At the PBEsol level, NbHfO4 (R-3m) shows an E_f of -2.96 eV/atom.
Measurements on SnCdAs2 (I-42d) find a formation enthalpy of -60.7 kJ/mol, or -0.157 eV/atom. According to PBE, chalcopyrite SnCdAs2 (I-42d) (remark: doubtful: it includes the strain energy of another functional's geometry) has an E_f of -0.12 eV/atom.
According to r2SCAN, Pt2W (Immm) has an E_f of -0.35 eV/atom.
At the LDA level, Ga2AlNAs2 (P3m1) shows an E_f of -0.35 eV/atom.
According to PBE, Na3CuI4 (P-43m) has an E_f of -1.03 eV/atom.
At the PBEsol level, Os6GeAs (R-3m) shows an E_f of 0.61 eV/atom.
In experiments on BiAsO4 (phase not stated), the formation enthalpy is -795.21 kJ/mol (298.15 K). At the PBEsol level, rooseveltite (BiAsO4) shows an E_f of -1.33 eV/atom.
At the RPBE level, Cd4SeTe3 (P3m1) shows an E_f of -0.50 eV/atom.
According to PBEsol, RuTaO4 (P21/c) has an E_f of -1.90 eV/atom.
Measurements on SiSe2 (phase not stated) find a formation enthalpy of -177.6 kJ/mol (single crystal, 298.15 K, fluorine combustion calorimetry). According to LDA, SiSe2 (P21/c) has an E_f of -0.39 eV/atom.
According to PET-OMAD-S (machine-learned potential), Mo5HfN6 (C2/m) has an E_f of -0.77 eV/atom.
At the PBE level, YRu4Al8 (I4/mmm) (remark: doubtful: it includes the strain energy of another functional's geometry) shows an E_f of -0.54 eV/atom.
At the PBE level, NiFe (P4mm) (started as P4mm) shows an E_f of -0.04 eV/atom.
At the r2SCAN level, Nb2Ta2HfC5 (Imm2) (remark: doubtful: it includes the strain energy of another functional's geometry) shows an E_f of -0.78 eV/atom.
According to MACE-MPA-0 (machine-learned potential), Mg2Pb4Se4TeS (Amm2) has an E_f of -0.68 eV/atom.
At the PBE+D3(BJ) level, VW3S8 (P-6m2) shows an E_f of -0.96 eV/atom.
When NaSH (R-3m) is measured, the formation enthalpy is -56.3 kcal/mol. According to PBE+D3(BJ), NaSH (P4/nmm) has an E_f of -0.76 eV/atom.
At the PBEsol level, VHfO4 (I-4m2) shows an E_f of -2.96 eV/atom.
According to MACE-MPA-0 (machine-learned potential), AlCd2Cu (Pm) has an E_f of 0.04 eV/atom.
At the LDA level, ZnCoO2 (R-3m) (input structure in space group C2/m) (remark: doubtful: it includes the strain energy of another functional's geometry) shows an E_f of -1.15 eV/atom.
At the MACE-MPA-0 (machine-learned potential) level, SnSrO3 (Cmcm) shows an E_f of -2.32 eV/atom.
At the revPBE level, La2MgGe3Si3 (Amm2) shows an E_f of -0.26 eV/atom.
According to PET-MAD-S 1.6 (machine-learned potential), TiZr2HfN4 (C2/m) has an E_f of -1.94 eV/atom.
According to PBE, Co2RhMo (P3m1) (remark: doubtful: it includes the strain energy of another functional's geometry) has an E_f of 0.11 eV/atom.